Simulation summary

With PBEsol+SOC, we obtain for CaUSi4 (I-4m2) (1 + 1 superlattice) a total magnetic moment per atom of 0.26 μB per atom. Calculations on monoclinic Ba₂Mg₄CoPt (C2/m) (2 + 2 superlattice) with PBEsol yield a total magnetic moment per atom of 0.04 μB per atom. Calculations on tetragonal MnRhZn₂ (P4/mmm) with HSEsol yield a total magnetic moment per atom of 1.10 μB per atom. Calculations on tetragonal Zn₂VSe₂S₂ (P4̄) (2 + 2 superlattice) with PBEsol yield a total magnetic moment per atom of 0.14 μB per atom. Calculations on triclinic LaGdTa₂O₈ (P1̄) (2 + 2 superlattice) with PBEsol yield a total magnetic moment per atom of 0.58 μB per atom. Calculations on orthorhombic NdCo₂In (Pmma) with GAM yield a total magnetic moment per atom of 1.58 μB per atom. Calculations on tetragonal Mn₂AlIn (P4/mmm) with r2SCAN yield a total magnetic moment per atom of 1.72 μB per atom. Calculations on Sr2FeCuO4 (Amm2) (1 + 1 superlattice) with WC yield a total magnetic moment per atom of 0.46 μB per atom.